* InGa6P5As2 (R3m), neutral P-site vacancy (V(P)) (site 1 of 5), 42-site supercell, all Δμ = 0 relative to the elemental phases: HSE06 (remark: doubtful: it includes the strain energy of another functional's geometry) defect formation energy 3.96 eV
* La2AgCu4Ge3 (P-4m2), neutral Ge-on-Cu antisite (site 2 of 3), 30-atom cell, from the pure elements: r2SCAN defect formation energy 0.69 eV
* Ga2Al5PAs6 (Cm), neutral Al vacancy (site 4 of 5), 28-atom cell, from the pure elements: PBEsol defect formation energy 4.07 eV
* Ga2Al5P4As3 (R3m), neutral Al-on-As antisite (Al(As)) (site 1 of 3), 42-site supercell, all Δμ = 0 relative to the elemental phases: r2SCAN defect formation energy 3.85 eV
* double perovskite Ba2MoNiO6 (Fm-3m), neutral Mo-on-Ni antisite (Mo(Ni)), 40-site supercell, all Δμ = 0 relative to the elemental phases: r²SCAN+rVV10 (remark: not the ground state) defect formation energy -1.09 eV
* MgZnGa4O8 (C2/m), neutral O vacancy (next to 3 Ga and 1 Mg), 28-atom cell, from the pure elements: r2SCAN defect formation energy 5.50 eV
* ordered Pt3Ge1.5Si0.5 (C2/m), neutral Pt-on-Ge antisite (Pt(Ge)) (8-fold site), 30-site supercell, all Δμ = 0 relative to the elemental phases: BEEF-vdW (remark: doubtful: it includes the strain energy of another functional's geometry) defect formation energy 0.46 eV
* gallium aluminum phosphide Ga4Al3P7 (Imm2), neutral Al-site vacancy (V(Al)) (site 2 of 2), 28-site supercell, all Δμ = 0 relative to the elemental phases: HSE06 (remark: doubtful: it includes the strain energy of another functional's geometry) defect formation energy 5.66 eV